adsorbate-free Cu(111), surface Cu atom (bonded to 9 Cu, and to O of the adsorbate; 0.1 Å above the adsorbate-free surface's top heavy atom) beside intact adsorbed tBuCOOH, surface coverage 1.14 nm⁻² by r²SCAN on r²SCAN+rVV10 geometries => Bader charge of Cu (ground state) 0.17 e, Bader charge of Cu (with the core hole, counting its charge) 0.67 e